First-principles data

We ran PBEsol on tetragonal InNi$_6$Ta in P4/mmm and found that its DOS within ~0.2 eV of E$_F$ is 0.185 states/eV per atom, its G$_{VRH}$ is 103.1 GPa, its E$_{VRH}$ is 265.4 GPa, its c$_{11}$ is 311.2 GPa, its c$_{12}$ is 158.9 GPa and its c$_{13}$ is 157.4 GPa.
When tetragonal Al$_4$Pb in I4/m is calculated with r2SCAN, the DOS within ~0.2 eV of E$_F$ is 0.414 states/eV per atom.
When HfZrZn2Cu2Al2 in P-4m2 is calculated with HSE06, the DOS within ~0.2 eV of E$_F$ is 0.239 states/eV per atom.
We ran HSE06 on monoclinic ordered WSi$_{0.5}$Ge$_{0.5}$ in P2/m and found that its DOS within ~0.2 eV of E$_F$ is 0.505 states/eV per atom, its average v$_F$ is 7.911 10⁵ m/s, its G$_{VRH}$ is 77.36 GPa, its E$_{VRH}$ is 208.0 GPa, its Poisson's ratio ν$_H$ in the Hill approximation is 0.344 and its longitudinal sound velocity v$_l$ (polycrystalline) is 4.989 km/s.
When hexagonal CoIrNb in P6$_3$/mmc (at 12 GPa) is calculated with r2SCAN+SOC, the DOS within ~0.2 eV of E$_F$ is 0.698 states/eV per atom.
We ran r2SCAN on orthorhombic Ca$_2$CuGaRh in Imm2 (at 1 GPa) and found that its DOS within ~0.2 eV of E$_F$ is 0.473 states/eV per atom.
We ran r2SCAN on tetragonal AlGa$_2$Ni$_3$ in P4/mmm and found that its DOS within ~0.2 eV of E$_F$ is 0.416 states/eV per atom, its orientationally averaged unscreened plasma frequency is 6.928 eV, its basal-plane Drude plasma energy ħω_p is 7.081 eV, its Drude ħω_p (c-axis component) is 6.612 eV, its directionally averaged resistivity–mean free path product is 7.692 10⁻¹⁶ Ω m² and its product of resistivity and electron mean free path in the ab plane is 7.468 10⁻¹⁶ Ω m².
We ran r2SCAN on rhombohedral H$_6$Na$_3$V in R$\bar{3}$ (on the lattice of Na3CrH6) (remark: doubtful: the run may have ended in a false, metastable or unconverged electronic or spin state) and found that its DOS within ~0.2 eV of E$_F$ is 0.527 states/eV per atom and its electron spin polarization in an energy window around E$_F$ is 100 %.
We ran r2SCAN on monoclinic AlBGa$_4$Ir$_4$ in C2/m and found that its DOS within ~0.2 eV of E$_F$ is 0.272 states/eV per atom.
When monoclinic Bi$_2$La$_2$PSbY$_2$ in P2/m (-2.4% biaxial strain in the (100) plane) is calculated with r2SCAN+SOC, the DOS within ~0.2 eV of E$_F$ is 0.157 states/eV per atom.
When CaMgGa3 in I-4m2 (on the lattice of CaZnGa3) is calculated with HSE12, the DOS within ~0.2 eV of E$_F$ is 0.180 states/eV per atom.
We ran HSE06 on orthorhombic MoN$_2$Ti$_2$V in Imm2 (-3% uniaxial strain along [001]) and found that its DOS within ~0.2 eV of E$_F$ is 0.416 states/eV per atom, its E$_{strained}$ − E$_{unstrained}$ is 6.768 meV atom⁻¹ and its uniaxial tensile stress (negative in compression) is -6.290 GPa.